{"compound": "non-crystalline In-Ga oxide of metal composition In:Ga = 2:1", "system": "O atom (bonded to 3 In and 1 Ga; 2.59 Å from the defect) (the lower in coupling of 2 such) at an O vacancy holding two H (charge 0; as two H on metals; the missing O was bonded to 1 In and 2 Ga; nearest metals Ga at 1.9 Å, Ga at 2.0 Å, In at 2.5 Å, In at 3.1 Å and In at 3.3 Å)", "method": "DFT-r2SCAN", "remark": "such values missed their lab check; a learned potential made the glass", "oxygen-17 quadrupolar coupling C_Q [MHz]": -3.11, "quadrupolar asymmetry parameter ηQ": 0.62}
{"compound": "reduced-density amorphous InGaZnO4 (ρ = 4.75 g cm⁻³)", "system": "O atom (neighbours In at 2.01 Å (which has 5 O), In at 2.09 Å (6 O), In at 2.11 Å (6 O)), pristine, quenched model 6, 1 eV broadening, energies calibrated against the measured ZnO peak", "method": "r2SCAN with a full core hole", "remark": "such values missed their lab check; a learned potential made the glass", "oxygen K-edge XAS onset (0.25 Mb cross-section threshold) [eV]": 531.54, "O K-edge absorption centroid position in the 528–548 eV window [eV]": 538.17, "energy position of peak 1 of 2 in the O K-edge X-ray absorption near-edge structure [eV]": 533.6, "position of the 2nd of 2 oxygen K-edge absorption peaks [eV]": 537.9}
{"compound": "non-crystalline In-Zn oxide of metal composition In:Zn = 2:1", "system": "O atom (bonded to 4 In at 2.19 to 2.27 Å), no defects, quench #8", "method": "HSE06 on r2SCAN geometries", "remark": "such values missed their lab check; a learned potential made the glass", "oxygen-17 quadrupolar coupling C_Q [MHz]": 2.90}
{"compound": "RuAl", "space_group": "Pm-3m", "system": "randomly placed Rh atoms on Ru sites, 25.0 per 100 lattice sites, or 50% of the Ru sites", "method": "LDA on PBEsol geometries", "DOS at EF [states/(eV atom)]": 0.41}
{"compound": "amorphous InGaZnO_x (In/Ga/Zn molar ratio 3/2/1)", "system": "Ga atom (bonded to 4 O; 3.11 Å from the defect) at interstitial H (charge +1; as a hydroxyl; nearest metals Ga at 2.5 Å, In at 2.7 Å, Zn at 2.8 Å, Ga at 3.1 Å and In at 3.1 Å)", "method": "DFT-r2SCAN", "remark": "not checked against measurements; a learned potential made the glass; includes a lasting rearrangement of the glass; without the cell's charged background, about 0.2 eV higher per unit of positive charge; with the core hole its sign may differ", "Ga 1s XPS binding energy shift (initial-state approximation) referenced to the mean of all Ga sites in the defect-free film [eV]": 0.37, "defect-induced initial-state shift in the Ga 1s binding energy of the same atom [eV]": 0.17}
{"compound": "4H-SiC (P63mc) with Mg on 1.56% of the Si sites (7.6×10²⁰ cm⁻³)", "system": "periodic array of neutral dopants, site beside 4 C (quasi-cubic), at the undoped r2SCAN lattice, site symmetry 3m, no spin-orbit coupling", "method": "HSE06 on r2SCAN geometries", "remark": "not checked against measurements; another form is close in energy, and other methods may prefer it", "calculated first moment of the lowest minority-spin in-gap impurity band above the VBM [eV]": 0.40, "calculated bottom of the lowest minority-spin impurity band in the gap, above the valence band edge [eV]": 0.37, "calculated top of the lowest minority-spin impurity band in the gap above the valence band edge [eV]": 0.63, "electron filling of the lowest-energy minority-spin impurity band in the bandgap [%]": 95, "PDOS weight on Mg of the lowest minority-spin in-gap impurity state [%]": 6, "neighbor-atom character around Mg of the lowest in-gap impurity band in the minority-spin channel [%]": 49}
{"compound": "polar orthorhombic (Pca21) ZrO2 with Ho on 12.5% of the cation sites and compensating vacancies on 3.12% of the O sites", "system": "zero external stress, one Zr28Ho4O62 SQS supercell, one domain, index 1 for the long axis and 3 for the polar axis, pointing along P relative to fluorite", "method": "DFT (LDA)", "remark": "not checked against measurements; a more distorted form of the stress-free polar phase is lower", "piezoelectric coefficient e33 [C/m²]": -1.12, "piezoelectric coefficient e31 [C/m²]": 0.85, "piezoelectric coefficient e32 [C/m²]": -1.17, "piezoelectric coefficient e15 [C/m²]": 0.15, "piezoelectric coefficient e24 [C/m²]": 0.90}
{"compound": "a-SiO2 surface with 4.1 Si-CH3 moieties per nm²", "system": "one impact of a neutral 25 eV Xe atom, incident along the normal, aimed at a point 0.1 Å from the highest Si atom, on a line that passes 1.28 Å from H 1.7 Å above the top and 1.40 Å from C 0.8 Å above the top, slab at 0 K, at the moment of the greatest force on the projectile", "method": "RPBE on r2SCAN geometries", "remark": "not checked against measurements; one trajectory, not a mean; a learned potential made the glass", "potential energy U, with U = 0 for the slab at rest and the projectile infinitely far away [eV]": 10.92}
{"compound": "α-Al2O3", "space_group": "R-3c", "system": "O vacancy next to C substituting for Al (V_O–C_Al), net magnetization 1 μB (q = 0), 2 μB (q = -1)", "method": "DFT-r2SCAN", "remark": "it has rearranged away from the named sites; one charge is never the lowest (negative U); the same atoms are lower as another defect", "generalised configuration coordinate offset ΔQ between the 0 and -1 charge states [amu^½ Å]": 3.54, "maximum ionic displacement between the 0 and -1 charge states [angstrom]": 0.69}
{"compound": "baddeleyite (ZrO2)", "system": "Rh substituting for Zr (Rh_Zr), charge -2, spin 1/2, about C1 symmetry, nucleus: Zr with 7 O at 1.98 to 2.27 Å, 3.26 Å from the atom with the most spin", "method": "PBEsol on HSE06 geometries", "remark": "this charge is never the stable one", "Voronoi atomic spin population ρ [electrons]": 0.004}
{"compound": "substitutionally Ga-doped Σ9 (221)[1-10] symmetric tilt boundary in fcc Ag", "system": "one Ga per 0.51 nm² of grain boundary, 0 K tensile test along the boundary normal without Poisson contraction, 80-site bicrystal, smallest width 5.8 Å, boundary separation 14 Å, strain referenced to the pristine bicrystal length, tensile positive", "method": "DFT-r2SCAN", "remark": "not fully relaxed; a rearranged structure's, as it has already given way in part", "tensile stress at 18% strain [GPa]": 5.4}
{"compound": "MgAl2O4 spinel", "space_group": "Fd-3m", "system": "Mn on Al's site, with the pure elements as reservoirs", "method": "r2SCAN with HSE06 band edges", "remark": "not checked against measurements", "defect formation energy E^f for a mid-gap Fermi level [eV]": 3.33, "lowest-formation-energy charge state at midgap [e]": 0.00}
{"compound": "(0001)-oriented β-Si3N4 covered by NH2 and NH species at respective areal densities of 6.0 and 6.0 per nm²", "system": "etch step (*N)ZrF3 + HF(g) → *NH + ZrF4(g) (HF breaking the last Zr-N back bond; once the site has reacted with 2 HF; Zr in place of the reacting Si atom; the site also has a dative bond to *NH2), simulation box with 1.50 nm² in-plane area", "method": "rev-vdW-DF2//r2SCAN+rVV10", "remark": "not checked against measurements", "reactant adsorption energy (negative if bound) [eV]": -0.85}
{"compound": "elementary step SiH2(CH3)2* + * → SiH2CH3* + CH3* on W(110)", "method": "r2SCAN+rVV10//rev-vdW-DF2", "remark": "the same calculation in rev-vdW-DF2 missed its lab check; it probably has a faster way to split", "Ea from the adsorbed reactant [eV]": 0.44, "saddle-point energy with respect to the gaseous reactant [eV]": -2.30}
{"compound": "amorphous InGaZnO_x (In/Ga/Zn molar ratio 2/3/1)", "system": "O atom (bonded to 2 Ga and 1 Zn; 3.03 Å from the defect) at interstitial H (charge +1; as a hydroxyl; nearest metals Ga at 2.3 Å, Ga at 2.5 Å, Ga at 2.5 Å, Ga at 2.9 Å and Zn at 3.0 Å)", "method": "LAK on r2SCAN geometries", "remark": "such values missed their lab check; a learned potential made the glass; includes a lasting rearrangement of the glass", "oxygen-17 quadrupolar coupling C_Q [MHz]": 4.83}
{"compound": "Hf1 O4 Zr1", "space_group": "Pc", "system": "O vacancy next to an O vacancy (V_O–V_O), on the O site with 2 Hf + 1 Zr neighbours at a mean 2.11 Å and the O site with 2 Hf + 2 Zr neighbours at a mean 2.19 Å, net spin 1 μB at charge -1 and 0 μB at charge -2, metastable configuration at charge -1", "method": "DFT-HSE06", "remark": "one charge is never the lowest (negative U); the host also self-traps holes; such values missed their lab check", "spectral width of the emission at T = 0 K (h⁺ capture, initial q = -2) [eV]": 0.39}